DFT results

monoclinic gallium oxide, Fe incorporated on the Ga sublattice neighboring Ca incorporated on the Ga sublattice (Fe_Ga–Ca_Ga), charge +1, spin 3/2, on the Ga site with 6 O at a mean 2.00 Å and the Ga site with 6 O at a mean 2.00 Å, about C1 symmetry, nucleus: Ca with 6 O at 2.14 to 2.35 Å, part of the defect, 3.13 Å from the atom with the most spin
functional: HSE06
remark: the ground state is unsure; the isotropic part lacks core polarization
principal ⁴³Ca hyperfine value (smallest in size): -1.56 MHz
principal ⁴³Ca hyperfine value (middle in size): -1.69 MHz
principal ⁴³Ca hyperfine value (largest in size): -3.11 MHz